DFT results

MgHoSn in I4/mmm, (100) surface, 4.4 Å film; PET-OMat-S (machine-learned potential); surface energy per unit area 1.00 J m⁻²
Hg₂CdS₂Se in Cmc2₁, no. 36, (010) surface, slab thickness = 3.6 Å; PBEsol+D3(BJ) (remark: doubtful: it includes the strain energy of another functional's geometry); surface energy per unit area 0.51 J m⁻²
Al₂ZnCu₂ in Pmmn, no. 59, (100) surface, slab thickness = 8.1 Å; DFT-r2SCAN; surface energy per unit area 1.39 J m⁻²
ScZrRuAg in P4mm, (110) surface, 6.7 Å film; vdW-DF3-opt1 (remark: doubtful: it includes the strain energy of another functional's geometry); surface energy per unit area 1.61 J m⁻²
AlPtLa₂ in R3m, no. 160, (112̄0) surface, slab thickness = 11.3 Å; DFT-HSE06 (remark: doubtful: it includes the strain energy of another functional's geometry); surface energy per unit area 1.08 J m⁻²
Zn₂CdO₃ in I4̄m2, no. 119, (100) surface, slab thickness = 6.6 Å; DFT-HSE06; surface energy per unit area 0.89 J m⁻²
AlCo₂Ta₂Sb in I4̄2d, no. 122, (110) surface, slab thickness = 10.2 Å; HSEsol+SOC (remark: doubtful: it includes the strain energy of another functional's geometry); surface energy per unit area 2.75 J m⁻²
Li₂O in Fm3̄m, no. 225, (110) surface, slab thickness = 14.6 Å; vdW-DF3-opt1 (remark: doubtful: it includes the strain energy of another functional's geometry); surface energy per unit area 1.15 J m⁻²
SnNi₆Se₂ in I4mm, no. 107, (100) surface, slab thickness = 3.6 Å; r²SCAN+rVV10 (remark: doubtful: it includes the strain energy of another functional's geometry); surface energy per unit area 1.51 J m⁻²
K2LiGaAs2 in Cmce, (110) surface, 4.8 Å film; DFT-r2SCAN; surface energy per unit area 0.44 J m⁻²
NaCaClBr2 in Cmcm, (100) surface, 6.2 Å film; DFT-r2SCAN; surface energy per unit area 0.37 J m⁻²
Ag₂ThNa₂Se₄ in C2/m, no. 12, (001) surface, slab thickness = 6.9 Å; DFT-r2SCAN; surface energy per unit area 0.22 J m⁻²
RuNiLaGe₂ in I4̄m2, no. 119, (100) surface, slab thickness = 12.2 Å; DFT-HSE06 (remark: doubtful: it includes the strain energy of another functional's geometry); surface energy per unit area 1.51 J m⁻²
SrAuZn3 in I4mm, (100) surface, 6.4 Å film; DFT-HSE06 (remark: doubtful: it includes the strain energy of another functional's geometry); surface energy per unit area 0.77 J m⁻²
MgSc4PdCu2 in R-3m, (11-20) surface, 7.0 Å film; r²SCAN+D3(BJ) (remark: doubtful: it includes the strain energy of another functional's geometry); surface energy per unit area 1.54 J m⁻²
ordered Sb₂Se₁.₅Te₁.₅ in Immm, no. 71, (010) surface, slab thickness = 12.1 Å; TM (remark: doubtful: it includes the strain energy of another functional's geometry); surface energy per unit area 0.16 J m⁻²
SnAg₃ in I4/mmm, no. 139, (100) surface, slab thickness = 8.4 Å; BLYP (remark: doubtful: it includes the strain energy of another functional's geometry); surface energy per unit area 0.28 J m⁻²
GaFeCsF₆ in P312, no. 149, (112̄0) surface, slab thickness = 8.1 Å; HISS (remark: doubtful: it includes the strain energy of another functional's geometry); surface energy per unit area 0.36 J m⁻²
GaIn₄As₄Sb in I4̄m2, no. 119, (100) surface, slab thickness = 8.6 Å; DFT-HSE06 (remark: doubtful: it includes the strain energy of another functional's geometry); surface energy per unit area 0.48 J m⁻²
Ir₅Ti₄Sc in P4/mmm, no. 123, (110) surface, slab thickness = 8.3 Å; DFT-r2SCAN; surface energy per unit area 2.23 J m⁻²
TlPS₃ in Immm, no. 71, (110) surface, slab thickness = 5.1 Å; DFT-r2SCAN; surface energy per unit area 0.07 J m⁻²
Sn₈Co in P6̄2m, no. 189, (101̄0) surface, slab thickness = 20.8 Å; r²SCAN+rVV10 (remark: doubtful: it includes the strain energy of another functional's geometry); surface energy per unit area 0.42 J m⁻²
BaRhPd2Ga4 in R-3m, (11-20) surface, 8.5 Å film; DFT-PBEsol; surface energy per unit area 0.98 J m⁻²
GaP in P4₂/mnm, no. 136, (001) surface, slab thickness = 7.7 Å; SevenNet-l3i5+D3(BJ) (machine-learned potential); surface energy per unit area 0.91 J m⁻² [measured: GaP (F-43m): surface energy 1.5 J/m² (single crystal, (110) face, indentation bend fracture)]